When scheelite-type barium molybdate is calculated with the Bethe-Salpeter equation (on r2SCAN's bands), the Eb^BSE (lowest singlet exciton) is 2.200 eV, the energy of the first bright exciton relative to the lowest singlet exciton is 369 meV, the total oscillator strength of the first bright excitonic transition is 0.29 per nm³, the f_osc (first bright exciton, optimal polarization) is 0.9 per nm³ and the singlet–triplet energy gap ΔEST is 304.8 meV.